Simulation summary

Crystal & Symmetry & System & Functional & Theoretical band gap [eV] \\
\hline
Sr2RhPtSi2 & P-4m2 & on the lattice of Sr2RhCoSi2 & DFT (PBEsol) & 0.00 \\